First-principles data

| crystal | case | method | remark | result |
|---|---|---|---|---|
| low-cristobalite SiO₂(101) with 4.9 single silanol groups per square nanometre | reaction O-H* + B2H6 → O-B2H5* + H2 (first ligand exchange), 1.63 nm² cell | rev-vdW-DF2//r2SCAN+rVV10 | r2SCAN+rVV10 missed its lab check on barriers; a lower path may exist; other bonds change too | activation barrier from the adsorbed state 0.89 eV; saddle-point energy relative to the separated reactants 0.63 eV; reverse activation energy from the adsorbed products 0.66 eV; effective energy barrier including the desorption step (largest climb from any state to any later state) 0.89 eV |
| 2×1-reconstructed Si(001), otherwise Cl-terminated | reaction AsH3(g) → AsH2* + H* (dissociative adsorption) at the two atoms of one dimer (bare Si and bare Si), 2.36 nm² cell | HSE06-D3(BJ)//r2SCAN+rVV10 with a ωB97M-V cluster correction | r2SCAN+rVV10 missed its lab check on barriers | activation barrier from the adsorbed state 0.82 eV; saddle-point energy relative to the separated reactants -0.45 eV; ΔE‡_rev 2.29 eV |